First-principles data

- reaction SiC* → C* + Si* on Si-terminated TaSi2(10-12): harmonic transition-state theory on optB88-vdW//rev-vdW-DF2 (remark: the same calculation in rev-vdW-DF2 missed its lab check on barriers; the saddle has no imaginary mode on a rigid slab; the surface itself rearranges) base-10 logarithm of the forward reaction rate constant in s⁻¹ at 200 °C 0.7, base-10 logarithm of the forward reaction rate constant in s⁻¹ at 300 °C 2.8, base-10 logarithm of the forward reaction rate constant in s⁻¹ at 400 °C 4.4
- CH3O* decomposition to HCHO* + H* over Mo/N-terminated β-Mo2N(001): harmonic transition-state theory on optB88-vdW//rev-vdW-DF2 (remark: the same calculation in rev-vdW-DF2 missed its lab check on barriers) base-10 logarithm of the forward reaction rate constant in s⁻¹ at 200 °C 4.9, base-10 logarithm of the forward reaction rate constant in s⁻¹ at 300 °C 6.1, base-10 logarithm of the forward reaction rate constant in s⁻¹ at 400 °C 7.0, log10(k_rev/s⁻¹) at 300 °C, per site at unit coverages 3.2
- loss of one H atom from adsorbed CH3CHCHC to the Rh(211) surface, leaving CH2CHCHC* and H*: harmonic transition-state theory on RPBE//rev-vdW-DF2 base-10 logarithm of the forward reaction rate constant in s⁻¹ at 200 °C 8.0, base-10 logarithm of the forward reaction rate constant in s⁻¹ at 300 °C 8.7, base-10 logarithm of the forward reaction rate constant in s⁻¹ at 400 °C 9.2, log10(k_rev/s⁻¹) at 300 °C, per site at unit coverages 6.9
- the reaction SiHCl* → SiCl* + H* on Si-terminated PtSi(011) (axes b < a < c): harmonic transition-state theory on r2SCAN+rVV10//rev-vdW-DF2 (remark: the same calculation in rev-vdW-DF2 missed its lab check on barriers) base-10 logarithm of the forward reaction rate constant in s⁻¹ at 200 °C 9.5, base-10 logarithm of the forward reaction rate constant in s⁻¹ at 300 °C 10.2, base-10 logarithm of the forward reaction rate constant in s⁻¹ at 400 °C 10.7, log10(k_rev/s⁻¹) at 300 °C, per site at unit coverages 5.0
- surface reaction Al(acac)Cl2(ads) → AlCl2(ads) + acac(ads) on IrAl(110) with Al/Ir termination, acac: acetylacetonate: harmonic transition-state theory on optB88-vdW//rev-vdW-DF2 (remark: the same calculation in rev-vdW-DF2 missed its lab check on barriers) base-10 logarithm of the forward reaction rate constant in s⁻¹ at 200 °C 4.1, base-10 logarithm of the forward reaction rate constant in s⁻¹ at 300 °C 6.0, base-10 logarithm of the forward reaction rate constant in s⁻¹ at 400 °C 7.3, log10(k_rev/s⁻¹) at 300 °C, per site at unit coverages 9.2, log10 of the reactive sticking coefficient at 300 °C -0.1
- surface decomposition of SiBrCH3* to SiCH3* + Br* on the Si termination of TiSi2(111) in the C54 phase: harmonic transition-state theory on optB88-vdW//rev-vdW-DF2 (remark: the same calculation in rev-vdW-DF2 missed its lab check on barriers) base-10 logarithm of the forward reaction rate constant in s⁻¹ at 200 °C 9.0, base-10 logarithm of the forward reaction rate constant in s⁻¹ at 300 °C 9.7, base-10 logarithm of the forward reaction rate constant in s⁻¹ at 400 °C 10.2, log10(k_rev/s⁻¹) at 300 °C, per site at unit coverages 10.0
- step in which adsorbed CH3NC(CH3)NCH2 and adsorbed O react to give adsorbed CH3NC(CH3)NCH and adsorbed OH on Co(0001): harmonic transition-state theory on r2SCAN+rVV10//rev-vdW-DF2 (remark: the same calculation in rev-vdW-DF2 missed its lab check on barriers) log10 of the forward rate constant in s⁻¹ at 200 °C, per site at unit coverages 6.7, log10 of the forward rate constant in s⁻¹ at 300 °C, per site at unit coverages 7.8, log10 of the forward rate constant in s⁻¹ at 400 °C, per site at unit coverages 8.6, log10(k_rev/s⁻¹) at 300 °C, per site at unit coverages 6.2
- CNH* → NH* + C* on Co/Si-terminated CoSi(100): harmonic transition-state theory on r2SCAN+rVV10//rev-vdW-DF2 (remark: the same calculation in rev-vdW-DF2 missed its lab check on barriers; the slab's lower magnetic state isn't used) base-10 logarithm of the forward reaction rate constant in s⁻¹ at 200 °C -9.1, base-10 logarithm of the forward reaction rate constant in s⁻¹ at 300 °C -5.7, base-10 logarithm of the forward reaction rate constant in s⁻¹ at 400 °C -3.3
- surface reaction HN(CH3)2* → N(CH3)2* + H* on the Si-terminated MnP-type RhSi(011) surface (axes b < a < c): harmonic transition-state theory on r2SCAN+rVV10//rev-vdW-DF2 (remark: the same calculation in rev-vdW-DF2 missed its lab check on barriers) base-10 logarithm of the forward reaction rate constant in s⁻¹ at 200 °C 5.2, base-10 logarithm of the forward reaction rate constant in s⁻¹ at 300 °C 6.6, base-10 logarithm of the forward reaction rate constant in s⁻¹ at 400 °C 7.6, log10(k_rev/s⁻¹) at 300 °C, per site at unit coverages 6.7, log10 of the reactive sticking coefficient at 300 °C 0.0
- loss of one F atom from adsorbed CH3F to the Ir(111) surface, leaving CH3* and F*: harmonic transition-state theory on rev-vdW-DF2 (remark: this method missed its lab check on barriers; only an estimate, as no saddle converged) base-10 logarithm of the forward reaction rate constant in s⁻¹ at 200 °C 1.9, base-10 logarithm of the forward reaction rate constant in s⁻¹ at 300 °C 3.6, base-10 logarithm of the forward reaction rate constant in s⁻¹ at 400 °C 4.7, log10(k_rev/s⁻¹) at 300 °C, per site at unit coverages 0.5, log10 of the reactive sticking coefficient at 300 °C -8.9
- CCHC* dissociation into CHC* and C* on Ru(0001): harmonic transition-state theory on rev-vdW-DF2 (remark: this method missed its lab check on barriers) base-10 logarithm of the forward reaction rate constant in s⁻¹ at 200 °C 4.3, base-10 logarithm of the forward reaction rate constant in s⁻¹ at 300 °C 5.9, base-10 logarithm of the forward reaction rate constant in s⁻¹ at 400 °C 7.1, log10(k_rev/s⁻¹) at 300 °C, per site at unit coverages 2.3
- elementary reaction SiH2CH3* → CH3* + SiH2* on the Sc–Si termination of ScSi(010) (indices for a cell with c < a < b): harmonic transition-state theory on r2SCAN+rVV10//rev-vdW-DF2 (remark: the same calculation in rev-vdW-DF2 missed its lab check on barriers; the program warned about an electronic state) base-10 logarithm of the forward reaction rate constant in s⁻¹ at 200 °C 5.2, base-10 logarithm of the forward reaction rate constant in s⁻¹ at 300 °C 6.3, base-10 logarithm of the forward reaction rate constant in s⁻¹ at 400 °C 7.1, log10(k_rev/s⁻¹) at 300 °C, per site at unit coverages 5.7
- elementary step *NH → *H + *N on the Si-terminated (110) surface of Mo3Si: harmonic transition-state theory on r2SCAN+rVV10//rev-vdW-DF2 (remark: the same calculation in rev-vdW-DF2 missed its lab check on barriers) base-10 logarithm of the forward reaction rate constant in s⁻¹ at 200 °C -1.2, base-10 logarithm of the forward reaction rate constant in s⁻¹ at 300 °C 1.4, base-10 logarithm of the forward reaction rate constant in s⁻¹ at 400 °C 3.2, log10(k_rev/s⁻¹) at 300 °C, per site at unit coverages 7.6
- CH3CH2CHC_ad → CH3CHCHC_ad + H_ad on Al-terminated γ-TiAl (110): harmonic transition-state theory on r2SCAN+rVV10//rev-vdW-DF2 (remark: the same calculation in rev-vdW-DF2 missed its lab check on barriers; the slab's lower magnetic state isn't used) base-10 logarithm of the forward reaction rate constant in s⁻¹ at 200 °C 2.8, base-10 logarithm of the forward reaction rate constant in s⁻¹ at 300 °C 4.6, base-10 logarithm of the forward reaction rate constant in s⁻¹ at 400 °C 5.9, log10(k_rev/s⁻¹) at 300 °C, per site at unit coverages 2.1
- Cl-elimination step SiCl2N(C(CH3)(NCH3))(CH3)(ad) → SiClN(C(CH3)(NCH3))(CH3)(ad) + Cl(ad) on the Ni/Si termination of NiSi(111): harmonic transition-state theory on r2SCAN+rVV10//rev-vdW-DF2 (remark: the same calculation in rev-vdW-DF2 missed its lab check on barriers) base-10 logarithm of the forward reaction rate constant in s⁻¹ at 200 °C 7.8, base-10 logarithm of the forward reaction rate constant in s⁻¹ at 300 °C 9.0, base-10 logarithm of the forward reaction rate constant in s⁻¹ at 400 °C 9.8, log10(k_rev/s⁻¹) at 300 °C, per site at unit coverages 5.9
- reaction HMe-amd* → Me-amd* + H* on Al/Sc-terminated Al3Sc(111), HMe-amd: N,N'-dimethylacetamidine, Me-amd: N,N'-dimethylacetamidinate: harmonic transition-state theory on r2SCAN+rVV10//rev-vdW-DF2 (remark: the same calculation in rev-vdW-DF2 missed its lab check on barriers) base-10 logarithm of the forward reaction rate constant in s⁻¹ at 200 °C 6.9, base-10 logarithm of the forward reaction rate constant in s⁻¹ at 300 °C 8.2, base-10 logarithm of the forward reaction rate constant in s⁻¹ at 400 °C 9.1, log10(k_rev/s⁻¹) at 300 °C, per site at unit coverages 1.4, log10 of the reactive sticking coefficient at 300 °C 0.0